DFT results

Crystal  System  Method  Remark  NQCC C_Q for ¹⁷O [MHz]
indium gallium oxide (amorphous, 2 In per 1 Ga)  O atom (bonded to 4 In at 2.12 to 2.33 Å), undefected host, quenched structure no. 8  LAK on r²SCAN geometries  such values missed their lab check; a learned potential made the glass  1.70
indium gallium oxide (amorphous, 3 In per 1 Ga)  O atom (bonded to 4 In; 2.59 Å from the defect) at interstitial H (charge -1; as H on metal; nearest metals In at 1.9 Å, In at 2.0 Å, Ga at 2.7 Å, In at 3.2 Å and In at 3.2 Å)  HSE06 on r²SCAN geometries  such values missed their lab check; a learned potential made the glass; usually not the lowest form at this charge; includes a lasting rearrangement of the glass  2.66
gallium zinc oxide (amorphous, 2 Ga per 1 Zn)  O atom (bonded to 1 Ga and 3 Zn at 1.88 to 2.03 Å), undefected host, quenched structure no. 4  r²SCAN with semicore states  such values missed their lab check; a learned potential made the glass  3.35
indium zinc oxide (amorphous, 2 In per 1 Zn)  O atom (bonded to 1 In and 2 Zn; 3.46 Å from the defect) at an O vacancy holding one H (charge +1; as H on metal; the missing O was bonded to 3 In and 1 Zn; nearest metals In at 2.0 Å, Zn at 2.2 Å, In at 2.2 Å, In at 2.7 Å and Zn at 3.3 Å)  LAK on r²SCAN geometries  such values missed their lab check; a learned potential made the glass  2.13